Computed values

At the DFT-r2SCAN level, YAg2Si2 [I4/mmm, #139] shows a formation energy of -0.43 eV/atom.